First-principles data

- amorphous InGaZnO4 of low density (4.75 g/cm³), Ga atom (bonded to 4 O at 1.82 to 1.86 Å), defect-free, quenched sample 8: r²SCAN with semicore states (remark: such values missed their lab check; a learned potential made the glass) quadrupole coupling C_Q of ⁷¹Ga -9.5 MHz